pristine monoclinic HfO2(001), surface Hf atom (bonded to 6 O; 0.8 Å below the adsorbate-free surface's top heavy atom) beside intact adsorbed C2H4, areal coverage of 0.95 per square nanometer
functional: PBEsol ΔSCF on r2SCAN+rVV10 geometries
remark: its lab check passed, but had no case like this; the surface is metastable, as it has a lower form; its calibration, in a metal, may not carry over; a bond of the surface opens; less sure for a transition metal in a compound
EB(Hf 4f7/2) (adsorbate-free surface E_vac = 0, calibrated to one experimental line): 21.82 eV